DFT results

Na2BaSiTe4 (I-42m) | PBEsol (remark: doubtful) | static dielectric constant: 13.5
Ga2Se2Te (I41md), +4.5% biaxial strain in the (100) plane | PBEsol (remark: doubtful) | static dielectric constant: 9.8
HgGaAlS₃Se (P1) | r2SCAN | static dielectric constant: 11.0
PbMg₃SSe₃ (Pmm2) | r2SCAN | static dielectric constant: 8.8
calcium hexafluoroplumbate(IV) (Fm3̄m), at 8 GPa | r2SCAN | static dielectric constant: 6.6
Tl₂PbBr₂I₂ (C2/m) | PBEsol | static dielectric constant: 19.5
CsK₂AsO₄ (I4̄2m), at 5 GPa | r2SCAN+D4 | static dielectric constant: 7.6
Cs₆Te₂SeS (P3), same cell size and shape as Fr₆Te₂SeS | PBEsol | static dielectric constant: 8.7
K₅AgO₂Po (P4/mmm) | PBEsol | static dielectric constant: 7.5
Ag₂AlBS₄ (I4̄) | PBEsol | static dielectric constant: 9.1
Ba2BiTaO6 (R-3), at 15 GPa | r2SCAN | static dielectric constant: 40.4
In2AlGaSe6 (P1) | r2SCAN | static dielectric constant: 10.4
CaTlSeBr (R3m) | LDA | static dielectric constant: 10.8
lead(II) titanate (R3m), same cell size and shape as PbHfO₃ | r2SCAN | static dielectric constant: 77.2 [observed: unstrained PbTiO3 (P4mm): static permittivity = 200 (ceramic, approximate)]
KRbTl₂O₂ (Cm), -2.4% biaxial strain in (010), no Poisson relaxation | PBEsol | static dielectric constant: 10.1
KRbMgZn₂Se₄ (Cm) | r2SCAN | static dielectric constant: 14.9
KBiTi₂O₆ (P4mm) | r2SCAN (remark: doubtful: two programs disagree under PBEsol) | static dielectric constant: 37.1 [observed: static permittivity = 500 (tetragonal, along c, 298 K)]
BaMgPH (P63mc) | PBEsol | static dielectric constant: 12.9
rhombohedral Ca3SiO5 (R3m), +1% uniaxial strain along [0001] | PBEsol | static dielectric constant: 10.4
Zn4S2SeTe (I-4) | PBEsol | static dielectric constant: 10.3
LiGaSeS (I212121), +1.5% biaxial strain in the (001) plane, other dimensions held | r2SCAN | static dielectric constant: 7.9
MgHgZnSe₃ (Cm) | PBEsol (remark: doubtful) | static dielectric constant: 12.4
K2SrTa2O7 (I4/mmm), at 6 GPa | PBEsol | static dielectric constant: 35.5
strontium bromoiodide (Pnma) | PBEsol | static dielectric constant: 11.0